harmonic transition-state theory on optB88-vdW//rev-vdW-DF2 predicts that NHNH* → 2 NH* on Rh(100) (remark: the same calculation in rev-vdW-DF2 missed its lab check on barriers) has a log10 k_fwd (s⁻¹) at 200 °C of 5.8, a log10 k_fwd (s⁻¹) at 300 °C of 7.1, a log10 k_fwd (s⁻¹) at 400 °C of 8.1, a log₁₀(k_−1/s⁻¹), reverse step, per site with θ = 1 for each reacting adsorbate, T = 300 °C of -2.9 and a log10 of the reaction probability per gas-surface collision at 300 °C of 0.0.

harmonic transition-state theory on RPBE//rev-vdW-DF2 predicts that the reaction WCl5* + Si(CH3)3* → WCl4* + SiCl(CH3)3* on W(110) (remark: only an estimate, as no saddle converged) has a common logarithm of the rate constant of the forward reaction in s⁻¹ per site, at 200 °C and unit coverages of -6.4, a common logarithm of the rate constant of the forward reaction in s⁻¹ per site, at 300 °C and unit coverages of -2.4, a common logarithm of the rate constant of the forward reaction in s⁻¹ per site, at 400 °C and unit coverages of 0.4 and a log₁₀(k_−1/s⁻¹), reverse step, per site with θ = 1 for each reacting adsorbate, T = 300 °C of -2.0.

harmonic transition-state theory on rev-vdW-DF2 gives the dissociation of adsorbed CCCH(O)O into adsorbed CCCHO and O on Ir(100) (remark: this method missed its lab check on barriers) a log10 k_fwd (s⁻¹) at 200 °C of 12.0, a log10 k_fwd (s⁻¹) at 300 °C of 12.3, a log10 k_fwd (s⁻¹) at 400 °C of 12.5 and a log₁₀(k_−1/s⁻¹), reverse step, per site with θ = 1 for each reacting adsorbate, T = 300 °C of 4.4.

harmonic transition-state theory on r²SCAN+rVV10//rev-vdW-DF2 predicts that transfer of the cyclo-CCHCHCHCH ligand from the Mo adatom of Mo(cyclo-CCHCHCHCH)* to the Mo(110) surface (remark: the same calculation in rev-vdW-DF2 missed its lab check on barriers; an adsorbate's ring lies on the surface, and has nearly left its metal; the saddle has no imaginary mode on a rigid slab) has a log10 k_fwd (s⁻¹) at 200 °C of 10.6, a log10 k_fwd (s⁻¹) at 300 °C of 10.9 and a log10 k_fwd (s⁻¹) at 400 °C of 11.1.

harmonic transition-state theory on rev-vdW-DF2 predicts that Al(CH₃)₃Cl* → Al(CH₃)₂Cl* + CH₃* on the Al/Cu-terminated θ-CuAl₂(101) surface (remark: this method missed its lab check on barriers) has a log10 k_fwd (s⁻¹) at 200 °C of 10.8, a log10 k_fwd (s⁻¹) at 300 °C of 11.2, a log10 k_fwd (s⁻¹) at 400 °C of 11.4 and a log₁₀(k_−1/s⁻¹), reverse step, per site with θ = 1 for each reacting adsorbate, T = 300 °C of 4.8.

harmonic transition-state theory on RPBE//rev-vdW-DF2 predicts that the reaction Ru(tmm)(CO)3* + O* → Ru(tmm)(CO)2* + CO2* on Ru(10-15) precovered with 8.9 O per nm² (1.69 nm² cell, tmm: trimethylenemethane) (remark: the layer rearranges into a higher form than its reference, and a lower one may exist; an adsorbed state may be short-lived; the layer rearranges into a lower form than its reference; the layer has a lower arrangement that the search missed; the barrier may be far too high, as the path may not begin at the reactant's lowest pose; the search may have missed a lower arrangement of the layer; the barrier may be too low, as DFT didn't follow the whole path; DFT didn't follow the whole path; may be too fast, as any rise to the separated fragments isn't counted) has a common logarithm of the rate constant of the forward reaction in s⁻¹ per site, at 200 °C and unit coverages of -5.7, a common logarithm of the rate constant of the forward reaction in s⁻¹ per site, at 300 °C and unit coverages of -2.4 and a common logarithm of the rate constant of the forward reaction in s⁻¹ per site, at 400 °C and unit coverages of -0.1.

harmonic transition-state theory on RPBE//rev-vdW-DF2 predicts that the reaction Ti(N(CH3)2)3(Cp)* → Ti(cyclo[CCHCHCHCH])(N(CH3)2)3* + H* on Si-terminated C54-TiSi2(111) precovered with 7.7 CH3 per nm² (1.82 nm² cell) (remark: the surface itself rearranges; an adsorbed state may be short-lived; the barrier may be too high, as the path starts above the reactants' lowest state; the layer rearranges into a higher form than its reference, and a lower one may exist; may be too fast, as any rise to the separated fragments isn't counted; the reactant is unbound in this method, so this means little) has a log10 k_fwd (s⁻¹) at 200 °C of -44.3, a log10 k_fwd (s⁻¹) at 300 °C of -34.8 and a log10 k_fwd (s⁻¹) at 400 °C of -28.0.

harmonic transition-state theory on r²SCAN+rVV10//rev-vdW-DF2 gives the reaction ZrCpCl2* + Al(CH3)2Cl2* → Zr(CH3)CpCl2* + Al(CH3)Cl2* on Al-terminated D023-ZrAl3(110) (remark: the same calculation in rev-vdW-DF2 missed its lab check on barriers) a common logarithm of the rate constant of the forward reaction in s⁻¹ per site, at 200 °C and unit coverages of -6.2, a common logarithm of the rate constant of the forward reaction in s⁻¹ per site, at 300 °C and unit coverages of -3.0, a common logarithm of the rate constant of the forward reaction in s⁻¹ per site, at 400 °C and unit coverages of -0.8 and a log₁₀(k_−1/s⁻¹), reverse step, per site with θ = 1 for each reacting adsorbate, T = 300 °C of -1.9.